Computed values

r2SCAN predicts that interstitial sulfur in the asymmetric Σ75 52.2° grain boundary (3 -4 0)/(2 -11 10) of body-centred cubic molybdenum (site ranked 31 of 93 from the most stable by a learned potential, 0.67 solute atoms per nm²) (remark: the solute changed the boundary's structure) has a minimum S-Mo internuclear distance of 2.25 Å, a QTAIM (Bader) atomic charge of the S solute of -1.16 e and a Voronoi atomic volume at the sulfur solute of 13.9 Å³.